At the rev-vdW-DF2 level, the reaction MoO2(NH)* → MoO2N* + H* on Mo/N-terminated β-Mo2N(001) (remark: this method puts whole depositions too far uphill) shows a reaction energy for separately adsorbed reactants and products of 0.00 eV. At the DFT-r2SCAN level, an In atom (bonded to 5 O; 3.75 Å from the defect) at an O vacancy holding one H (charge -1; as H on metal; the missing O was bonded to 4 Zn; nearest metals Zn at 1.5 Å, Zn at 1.7 Å, In at 2.1 Å, Zn at 2.7 Å and Zn at 3.3 Å) in amorphous oxide with a metal composition of In:Ga:Zn = 1:1:4 (remark: not checked against measurements; a learned potential made the glass; it may ionize in a larger cell; metals trap two of the electrons, and in HSE06 such forms are almost never as stable as charge +1; without the cell's charged background, about 0.2 eV higher per unit of positive charge; with the core hole its sign may differ) shows a ΔE$_B$(In 1s, initial state) with respect to the pristine-film In average of -0.06 eV and a change in the atom's initial-state In 1s binding energy on introducing the defect of -0.20 eV. According to r2SCAN+rVV10, the reaction AlCl3(g) → AlCl2* + Cl* (dissociative adsorption; AlCl2 goes to the N rest atom and Cl to the Ga adatom) at an adatom and the nearest rest atom (bare Ga and bare N) on bare GaN(000$\bar{1}$)-2×2 surface with Ga adatoms (1.05 nm² surface cell) has an Al-N bond length of the newly formed bond in the product of 1.90 Å and a Cl-Ga bond length of the newly formed bond in the product of 2.13 Å. According to r2SCAN+rVV10, HF adsorbed on the clean p(2×2) Si$_{0.5}$Ge$_{0.5}$(100) surface with buckled dimers (0.82 intact molecules per nm²) (remark: one random arrangement of the alloy) has a closest bonding distance of adsorbate F to surface Si of 2.34 Å and a largest F-H bond length change upon adsorption of 0.033 Å. At the ωB97X-D3(BJ) level, gaseous Nb(NtBu)F⁻ (quartet, anion of: (tert-butylimido)fluoroniobium) (remark: a ground state's spin is unsure) shows a net atomic charge of niobium in the Hirshfeld scheme of 0.07 e, a Hirshfeld charge q(NtBu) of -0.64 e, a net atomic charge of fluorine in the Hirshfeld scheme of -0.42 e, a Hirshfeld spin population on the Nb atom of 2.96, a Hirshfeld fragment spin of the tert-butylimide ligand of 0.01 and a Hirshfeld spin population on the F atom of 0.03. At the rev-vdW-DF2 with spin-orbit coupling level, two-layer InSe in parallel orientation (lower layer AbbA, upper layer BccB) (ε$_{biaxial}$ = -4%, registry given bottom first, anions in caps) (remark: not checked against measurements) shows an interlayer electrostatic potential difference (top minus bottom, averaged over each layer's atoms) of -16.5 mV. At the DFT-HSE06 level, Ge substitutional at the Se site of freestanding single-layer 2H-WSe$_2$ (remark: such sites, shapes and spins missed their lab check) shows a total spin moment, charge state +1 of 1 μB, a Ge–W bond length to the nearest neighbor (q = +1) of 2.82 Å, a Bader (QTAIM) charge of the Ge atom, q = +1 of 0.23 e, a total spin moment, charge state 0 of 0.0 μB, a Ge–W bond length to the nearest neighbor (q = 0) of 2.45 Å and a Bader (QTAIM) charge of the Ge atom, q = 0 of 0.06 e. At the ωB97M-V/C-PCM//B3LYP-D4 level, the aqueous cleavage of the Si-F bond of Si(OSiH3)(OH)2-F (a cluster model of fluorinated SiO2) by water (associative mechanism, in pure water, 3 extra water molecules treated explicitly) (remark: this method missed its lab check) shows a ΔG of the product complex vs. separated reactants (25 °C) of 32.2 kJ/mol. At the r2SCAN+rVV10 level, a van der Waals stack of 3 H-phase MoTe$_2$ sheets in the order AbA, BaB, AbA (stacking order: bottom → top, anions: uppercase) (remark: not checked against measurements) shows a vacuum-aligned VBM at Γ (upper-side vacuum) of -5.005 eV, a layer-projected weight of the valence band maximum (VBM) on layer 1 from the bottom of 20 %, a layer-projected weight of the valence band maximum (VBM) on layer 2 from the bottom of 60 %, a layer-projected weight of the valence band maximum (VBM) on layer 3 from the bottom of 20 %, a conduction band minimum at 0.60 of the way along Γ–K relative to the top vacuum level of -3.969 eV and a contribution of layer 1 from the bottom to the conduction band minimum of 25 %. According to B3LYP-D4/C-PCM, the third transition state in the aqueous cleavage of the B-O bond of B(OH)2-OPO(OH)2 (a cluster model of borophosphosilicate glass) by water (3 further explicit waters, in pure water, associative path; at this point: B-O breaks) has a d(B–O) for the bond to the leaving group of 1.880 Å and an absolute value of the imaginary frequency of 198 cm^-1. According to ωB97X-D3(BJ), gaseous HfHCl2⁻ (singlet, anion of: dichlorohydridohafnium) has a net atomic charge of hafnium in the Hirshfeld scheme of -0.07 e, a net atomic charge of hydrogen in the Hirshfeld scheme of -0.24 e and a q$_{Hirshfeld}$ per Cl atom of -0.34 e. At the DD-PBE0 level, one added water molecule (whole or as two hydroxyls) in amorphous In-Zn oxide (In:Zn = 1:3) (at a site beside a void where it rests at charge 0 as two hydroxyls, with O bonded to Zn at 1.96 Å, Zn at 2.08 Å, Zn at 2.48 Å, and O bonded to Zn at 2.07 Å, In at 2.16 Å, Zn at 2.37 Å) (remark: a learned potential made the glass; not checked against measurements, and a related check on crystals missed; one site in one model) shows an E(2 OH) − E(intact molecule) of -0.58 eV.